r2SCAN+rVV10 run on tetragonal Hf₀.₅Zr₀.₅O₂:La,P (P42/nmc, 9.38% La and 9.38% P relative to all cations), zero stress, one Hf₁₃Zr₁₃La₃P₃O₆₄ special quasirandom structure (SQS) (remark: this method missed its lab check; the tetragonal cell is distorted, and is tetragonal only on average) finished: ΔE vs. monoclinic (P2_1/c) = -144.7 meV per formula unit
r2SCAN+rVV10 run on ZrO₂ + 18.8 at.% Pr (cation basis), orthorhombic Pbca, antipolar, with 4.69% of O sites empty to balance the dopant charge, zero stress, one Zr₂₆Pr₆O₆₁ special quasirandom structure (SQS) (remark: not checked against measurements) finished: ΔE vs. monoclinic (P2_1/c) = -17.0 meV per formula unit
DFT (LDA) run on antipolar orthorhombic (Pbca) HfO2 with Y on 9.38% of the cation sites and P on 9.38% of the cation sites, stress-free, one quasi-random Hf26Y3P3O64 cell (remark: not checked against measurements) finished: ΔE vs. monoclinic (P2_1/c) = 47.4 meV per formula unit